Calculations on tetragonal Pd₂ZrSi₃ in #139 with SevenNet-l3i5 (machine-learned potential) yield an average volume per atom of 16.6 A^3/atom.
With PBEsol, we obtain for Ga6AlPSb6 in Imm2 an average volume per atom of 27.2 A^3/atom.
With PBE0@PBE, we obtain for cubic AlBa₂SbO₆ in #225 (same cell size and shape as Sr₂AlSbO₆) a computed Eg of 4.81 eV.
With HSE06, we obtain for tetragonal GaNi₅P in #123 (-2% biaxial strain parallel to (100)) an average volume per atom of 11.0 A^3/atom.
With PBEsol, we obtain for orthorhombic RbTe in #55 an average volume per atom of 37.9 A^3/atom.
Calculations on monoclinic Ir₂Fe in #12 (up-up-down spin configuration) with r2SCAN (remark: doubtful) yield a ΔE vs. the FM-start solution of -19.02 meV per Fe atom.
Calculations on triclinic ordered RbSbS₀.₅Se₁.₅ in #1 with MACE-MPA-0 (machine-learned potential) (remark: without LO-TO splitting) yield a top zone-centre optical mode of 310 cm⁻¹.
Calculations on tetragonal Pd₂PtCd in #123 with PET-OMat-S (machine-learned potential) yield a lowest zone-center optical phonon frequency (negative if imaginary) of 108.9 cm⁻¹.
Calculations on ZrTe in P-6m2 with WC yield a density of electronic states g(E) within roughly 0.2 eV on either side of the Fermi level of 0.157 states/eV per atom and a mean Fermi speed of 2.880 10⁵ m/s.
With PBEsol, we obtain for rhombohedral InTlZn₃Se₆ in #146 an average volume per atom of 25.2 A^3/atom.
Calculations on Mn2Fe3Al in P4/mmm with PBEsol+SOC yield a magnetic moment of 0.85 μ_B/atom.
With PET-OMat-S (machine-learned potential), we obtain for rhombohedral WBi₆O₁₂ in #148 (remark: without LO-TO splitting) a top zone-centre optical mode of 749 cm⁻¹.
With vdW-DF-cx, we obtain for B3AlSb3As in Pmm2 a density of electronic states g(E) within roughly 0.2 eV on either side of the Fermi level of 0.032 states/eV per atom.
With LDA, we obtain for cubic AlFeRuMn in #216 (remark: not the ground state) an average volume per atom of 11.7 A^3/atom.
Calculations on tetragonal ruthenium monosilicide in #129 with r2SCAN yield a density of electronic states g(E) within roughly 0.2 eV on either side of the Fermi level of 0.443 states/eV per atom and a mean Fermi speed of 4.147 10⁵ m/s.
Calculations on tetragonal ordered Ba₀.₇₅Sr₀.₂₅Mg in #123 with WC (remark: doubtful: it includes the strain energy of another functional's geometry) yield a formation energy from the elements of -0.06 eV per atom.
Calculations on monoclinic BiAl₂O₅ in #15 (same cell size and shape as In₂BiO₅) with r2SCAN yield a density of electronic states g(E) within roughly 0.4 eV on either side of the Fermi level of 0.330 states/eV per atom.
With HSE06, we obtain for Ca4Ir2Rh2AlGa in C2 (remark: doubtful: it includes the strain energy of another functional's geometry) a formation energy from the elements of -0.66 eV per atom.
With HSE06, we obtain for trigonal MoV₂Se₂Te₄ in #156 a computed Eg of 0.43 eV.
With rVV10, we obtain for V2MoSe4Te2 in P3m1 (on the lattice of Ta2MoSe4Te2) a computed Eg of 0.00 eV.
With MACE-MPA-0 (machine-learned potential), we obtain for rhombohedral PtRe₃S₄Te₄ in #160 (remark: without LO-TO splitting) a top zone-centre optical mode of 397 cm⁻¹.
Calculations on orthorhombic CoRu₅W₂ in #38 with HSE06 yield an incompressibility of 345 GPa.
With HSE06+D3(BJ), we obtain for hexagonal W₃NbS₄Se₄ in #187 (remark: doubtful: it includes the strain energy of another functional's geometry) a formation energy from the elements of -0.85 eV per atom.
With r2SCAN, we obtain for Cu4TeSe5 in I4/m a density of 6.924 g/cm^3, a mean nearest-neighbor separation of 2.566 Å, a unit-cell parameter a of 8.292 Å, a c lattice constant of 5.418 Å and an average nearest-neighbor distance at the 6-coordinate Cu site of 2.629 Å.